{"formula": "single Co adatom on Cu(100) with 0.25 ML In substituted into the top layer", "xc": "r2SCAN+rVV10", "remark": "the adatom is metastable, as it's lower once it enters or rearranges the surface; the added element's arrangement is assumed", "energy change on exchange with a surface atom [eV]": -0.210}
{"formula": "single Cu adatom on Mo(110) with 0.25 ML Au substituted into the top layer", "xc": "r2SCAN+rVV10", "remark": "the added element's arrangement is assumed", "energy change on exchange with a surface atom [eV]": -0.391}
{"formula": "single Ru adatom on W(110) with 0.25 ML Co substituted into the top layer", "xc": "DFT-PBEsol", "remark": "the added element's arrangement is assumed", "energy change on exchange with a surface atom [eV]": 0.972}
{"formula": "single Mo adatom on Ta(110) with 0.25 ML Pt substituted into the top layer", "xc": "r2SCAN+rVV10", "remark": "the added element's arrangement is assumed", "energy change on exchange with a surface atom [eV]": -0.563}